Q: What does DFT (PBEsol) give for Y2Re4GaGeC2 (Amm2)?
A: The D_calc is 11.43 g/cm3, the mean nearest-neighbor separation is 2.207 Å, the unit-cell parameter a is 7.517 Å, the b-axis length is 3.931 Å, the c is 10.71 Å and the avg. NN distance at the Ga site (6 neighbors) is 2.527 Å.

Q: What does DFT (PBEsol) give for Mn3Pt intermetallic (Pm-3m) (remark: not the ground state)?
A: The D_calc is 12.90 g/cm3, the mean nearest-neighbor separation is 2.540 Å, the unit-cell parameter a is 3.592 Å and the avg. NN distance at the Mn site (12 neighbors) is 2.540 Å.